{"compound": "cubic VMg₃O₄", "space_group": "I4₁32, no. 214", "method": "r2SCAN+U", "bulk modulus B [GPa]": 172}
{"compound": "rhombohedral Bi₂Sb₂PoTe₂", "space_group": "R3̄m, no. 166", "method": "r2SCAN+rVV10", "mean atomic volume [Å3/atom]": 34}
{"compound": "orthorhombic BiSr₄SbTe", "space_group": "I2₁2₁2₁, no. 24", "method": "r2SCAN+rVV10", "mass density [g/cm3]": 5.37, "energy above the convex hull of competing phases [meV atom⁻¹]": -16, "E_coh [eV per atom]": 3.69}
{"compound": "monoclinic HgCuPCl", "space_group": "C2/m, no. 12", "method": "r2SCAN+rVV10", "mean atomic volume [Å3/atom]": 22}